{"formula": "GaSe", "case": "2D slab, bilayer, parallel stacking, Se above subsurface Se", "xc": "HSE06+D3", "electron affinity χ [eV]": 3.66}